Si, complex of Sb on a lattice site and C in an interstitial position, charge +2, spin 1/2, about Cs symmetry, nucleus: Si with 4 Si at 2.34 to 2.36 Å, 3.25 Å from the atom with the most spin, mean of 2 alike | r²SCAN on HSE06 geometries | site spin magnetisation (Voronoi-cell integration): 0.037 electrons